| compound | case | method | remark | harmonic frequency [1/cm] | Morse-estimated fundamental ν01 [1/cm] | harmonic wavenumber ν̃ of the deuterated analogue (D instead of H) [1/cm] |
|---|---|---|---|---|---|---|
| clean Si(001)-2×1 | band of the Si-H stretch of SiH bonded to three Si (one mode per cell) at the reacting site after the step SiH3Cl(g) → SiH2Cl* + H* (at the two atoms of one dimer (bare Si and bare Si)), 2.4 nm² cell | r2SCAN+rVV10 | the product may have lower forms | 2158 | 2078 | 1553 |